Simulation summary

formula & symmetry & case & method & surface energy σ [J m-2] \\
\hline
Ag$_{3}$TaTe$_{2}$Se$_{2}$ & F$\bar{4}$3m & (100) surface & r²SCAN+rVV10 & 0.4 \\
CsTl3F4 & P4/nmm & (114) surface & r²SCAN+rVV10 & 0.2 \\
Ca$_{3}$CdS$_{4}$ & Pm$\bar{3}$m & (310) surface & r²SCAN & 0.6 \\
Pt$_{2}$BP$_{7}$F$_{24}$ & R3m & (13$\bar{4}$1) surface & r²SCAN+rVV10 & 0.1 \\